Computed values

RbMg3MnF9 [#188] was studied in DFT-r2SCAN, where its largest atomic spin magnetic moment equals 4.640 μB.